First-principles data

La2Ag3Pd3Al4 [Amm2], (100) plane strained biaxially by -1.6% by PBE → near-Fermi-level density of states (DOS, window half-width ≈ 0.4 eV) 0.515 states/eV per atom, strain energy E_s 4.841 meV atom⁻¹, average in-plane stress (tensile positive) -2.552 GPa